| formula | system | method | d_min(Ni-Ni) in the cluster [angstrom] | d_min(Ta_surf) [angstrom] | total Bader charge of the cluster [e] | cluster-projected net spin moment, Hirshfeld scheme [Bohr magnetons] | adhesion energy of the cluster to the support, without cluster relaxation energy (positive = attractive) [eV] |
|---|---|---|---|---|---|---|---|
| nickel cluster containing 4 atoms, supported on tantalum(110) | minimum-energy surface-parallel geometry | r2SCAN+rVV10 | 2.64 | 2.41 | -2.35 | 0.0 | 15.65 |